Calculated properties

crystal  system  theory  density of states within about 0.4 eV of the Fermi level [states/eV per atom]  spin polarisation near the Fermi level [%]  largest spin moment on one atom [μB]
L12 Pd3V  cadmium substitutional on vanadium (Cd_{V}), 1-in-8 replacement  r2SCAN+D3(BJ)-ATM  0.861  49.38  1.746